Computed values

crystal	space group	system	theory	remark	result
α-AlF3, (11-20) surface	-	reaction AlBr* + 2 F* → Al vacancy + AlF2Br(g) at a top Al atom (originally bonded to 5 F), A = 1.39 nm² per surface cell	RPBE//r²SCAN+rVV10	not checked against measurements	energy required for desorption of the etch product 2.00 eV
reaction NiCp2(g) + 20 N2O(g) → Ni(s) + 10 CO2(g) + 5 H2(g) + 20 N2(g)	-	-	rev-vdW-DF2	this method missed its lab check, putting depositions too far uphill	electronic energy change of the reaction, ΔE -47.12 eV; Gibbs free energy of reaction at 200 °C and 1 bar partial pressure of each gas -58.13 eV; Gibbs free energy of reaction at 300 °C and 1 bar partial pressure of each gas -60.07 eV; Gibbs free energy of reaction at 400 °C and 1 bar partial pressure of each gas -62.07 eV
post-reactive complex in the gas-phase reaction of RuH(O)F3 with H2 to give RuH2(O)F2 and HF	-	singlet spin state	ωB97X-D3(BJ)	-	r_H–F (bond formed during the reaction) 0.95 angstrom; MBO(H–F) for the bond formed during the reaction 0.91
amorphous In-Ga-Zn-O (In:Ga:Zn = 4:1:1)	-	O atom (bonded to 2 In and 1 Zn at 1.94 to 2.13 Å), undefected host, quenched structure no. 5	LAK on r²SCAN geometries	such values missed their lab check; a learned potential made the glass; the sign means little, as η is near 1	¹⁷O quadrupole coupling constant (C_Q) 4.42 MHz
(CH3)3SiCl adsorbed on the clean ZrN(100) surface	-	coverage 0.73 per nm², reacted: split into SiC3H9 (on Zr) and Cl (on Zr), 1 Si-Cl bond opened	rev-vdW-DF2	the same calculation in r2SCAN+rVV10 missed its lab check; other products may be lower	reactive chemisorption energy, gas-phase reference (negative = exothermic) -1.74 eV
zinc-blende GaAs	F-43m	Mg on Ga's site next to a vacancy of As, charge +2, atom: Ga with 3 As at 2.39 to 2.40 Å, 3.0 Å from the defect	r2SCAN	-	ground-state Bader charge of Ga 0.60 e; defect-induced change in the Bader charge on gallium -0.07 e
IGZO	P2/m	F_i center, Ga and Zn ordered in rows, charge +2, spin 3/2, about Cs symmetry, nucleus: In with 6 O at 2.14 to 2.25 Å, 7.38 Å from the atom with the most spin, mean of 2 alike	DD-PBE0 on HSE06 geometries	-	Voronoi spin population of the atom -0.001 electrons
orthorhombic Hf0.5Zr0.5O2 thin film between (111)-oriented TiN electrodes, with 5.6 additional oxygen atoms per square nanometer	-	O atom (bonded to 2 Hf at 2.03 to 2.16 Å and 1 Zr at 2.05 Å; 2.9 Å from the defect's centre; 4.2 Å into the orthorhombic Hf0.5Zr0.5O2 from the electrode's outer plane that the polarization points away from) at Al on Zr's site (3.1 Å into the orthorhombic Hf0.5Zr0.5O2 from the electrode's outer plane that the polarization points away from) in a stack	PBEsol ΔSCF on r²SCAN geometries	atoms' shifts narrowly missed their lab check; one small model of the interface; the oxide has a head-to-head domain wall; the oxide's binding energies are probably too high	O 1s CEBE (zero at EF, scale calibrated to one measured line) 531.22 eV
interstitial O near the interface of Al2O3 on cation-terminated In0.5Ga0.5As(001)	-	0.7 Å into the In0.5Ga0.5As from interface 2, the lower cation-terminated (001) face of In0.5Ga0.5As against Al2O3, bonded to 1 As + 1 In at charge +2, bonded to 1 Al + 1 Ga + 1 In at charge -2, Fermi level at the VBM of In0.5Ga0.5As, against O2 molecules	HSE06	one site in one model; includes a wider rearrangement of the stack; the defect moves or rebonds away from this site; not converged with the cell's size; its depth differs with its charge; not checked against measurements	formation energy, charge state -1 -0.26 eV
nickel disilicide	Fm-3m	C bound to the Ni vacancy, C uptake from CH4 with H2 evolution, at a site bordered by 4 Si, counting the cost of creating the vacancy by moving one Ni to its elemental phase	PBEsol on rescaled r²SCAN geometries	not checked against measurements	heat of solution without zero-point correction 5.59 eV; solution energy including r2SCAN zero-point energy 5.05 eV
amorphous In-Ga oxide (In:Ga = 1:5)	-	O atom (bonded to 3 Ga; 3.08 Å from the defect) at an O vacancy (charge 0; the missing O was bonded to 3 Ga; nearest metals Ga at 1.4 Å, Ga at 1.7 Å, Ga at 2.1 Å, Ga at 3.1 Å and Ga at 3.6 Å)	LAK on r²SCAN geometries	such values missed their lab check; a learned potential made the glass	¹⁷O quadrupole coupling constant (C_Q) 5.36 MHz
Ta(CH3)3Cl2 adsorbed on Si-terminated TaSi2(10-12) precovered with 7.9 Cl per nm²	-	1.53 nm² cell	rev-vdW-DF2	the surface itself rearranges; the layer rearranges into a lower form than its reference; may include a further rebuilding of the surface	net QTAIM charge on the adsorbate 0.01 e; change in work function due to adsorption -0.09 eV; highest harmonic vibrational frequency of the adsorbate 3033 cm⁻¹
vapor-phase conversion of Ir(CH2CHCH2)(CO)2 into IrH(CH2CHCH2)(SiH3)(CO)2 via SiH4 oxidative addition	-	-	transition-state theory with Eckart tunneling on ωB97M-V//ωB97X-D3(BJ)	this method missed its lab check on rates; overstated, as the saddle lies below the reactants; may be far slower at low pressure	log10 of the high-pressure-limit rate constant (cm³ molecule⁻¹ s⁻¹) at 100 °C -13.1; log10 of the high-pressure-limit rate constant (cm³ molecule⁻¹ s⁻¹) at 200 °C -13.0; log10 of the high-pressure-limit rate constant (cm³ molecule⁻¹ s⁻¹) at 300 °C -12.9; log10 of the high-pressure-limit rate constant (cm³ molecule⁻¹ s⁻¹) at 400 °C -12.8
the aqueous cleavage of the Si-O bond of Si(OH)2F-OSiH3 (a cluster model of SiO2) by F⁻	-	2 further explicit waters, etchant at 1 mol/L, associative path	LC-ωPBE-D3(BJ)/SMD//B3LYP-D4	this method missed its lab check	ΔG of the reactant complex vs. separated reactants (25 °C) -0.1 kJ/mol; ΔG_TS1 relative to the sum of the isolated reactants (Si–F bond making, T = 25 °C) 11.9 kJ/mol; ΔG(INT) vs. separated reactants (adduct, 25 °C) -6.6 kJ/mol; relative free energy of TS2 at 25 °C (Si-O cleavage, separated reactants taken as zero) 50.1 kJ/mol; ΔG of the product complex vs. separated reactants (25 °C) 4.4 kJ/mol
amorphous In-Zn oxide (In:Zn = 5:1)	-	O atom (bonded to 4 In; 3.60 Å from the defect) at an O vacancy (charge 0; the missing O was bonded to 3 In; nearest metals In at 1.5 Å, In at 1.9 Å, In at 2.7 Å, In at 2.8 Å and Zn at 2.9 Å)	LAK on r²SCAN geometries	such values missed their lab check; a learned potential made the glass	¹⁷O quadrupole coupling constant (C_Q) 1.85 MHz
wurtzite beryllium oxide	P63mc	F_O center, spin state with total moment 1 μB for defect charge -2 and 0 μB for defect charge -3, metastable form of the defect at charge -2	HISS	it has rearranged away from the named sites; one charge is never the lowest (negative U); this method missed its lab check	(-2/-3) level relative to the valence band maximum 8.99 eV; (-2/-3) level's depth below the conduction band minimum 1.85 eV